We ran PET-MAD-S 1.6 (machine-learned potential) on LiHfRhGe (F-43m) and found that its lowest zone-center optical phonon frequency (negative if imaginary) is 158.4 1/cm.
When MgSiO₃ (Ibam) is calculated with MACE-MPA-0 (machine-learned potential), the lowest zone-center optical phonon frequency (negative if imaginary) is 28.30 1/cm.
When Na₂RuCl₆ (R-3) (on the lattice of Na2RuBr6) is calculated with r²SCAN+rVV10 (remark: doubtful: the run may have ended in a false, metastable or unconverged electronic or spin state), the lowest zone-center optical phonon frequency (negative if imaginary) is -435.6 1/cm.
When SnPbGe₃Si₃ (Pm) (-1% biaxial strain in the (001) plane) is calculated with r²SCAN, the lowest zone-center optical phonon frequency (negative if imaginary) is 42.22 1/cm.
When ordered Ga₀.₁₂₅Al₀.₈₇₅N (P3m1) is calculated with PBEsol, the lowest zone-center optical phonon frequency (negative if imaginary) is 82.32 1/cm, the lattice thermal conductivity (κ_xx + κ_yy + κ_zz)/3 at 300 K is 146.7 W/m·K, the κ_lat ⊥ c at 300 K is 188.9 W/m·K, the c-axis phonon thermal conductivity κ_ph at T = 300 K is 62.19 W/m·K and the κ_l,avg (300 K, no isotope scattering) is 149.9 W/m·K.
We ran MACE-MPA-0 (machine-learned potential) on SrRuGa (P4/nmm) and found that its lowest zone-center optical phonon frequency (negative if imaginary) is 86.28 1/cm.
When cubic BaOsO₃ (at 8 GPa) is calculated with HSE06, the lowest zone-center optical phonon frequency (negative if imaginary) is 136.9 1/cm.
When Ta₂Pb (I4/mmm) (-1.2% biaxial strain in the (110) plane) is calculated with LDA, the lowest zone-center optical phonon frequency (negative if imaginary) is 118.9 1/cm.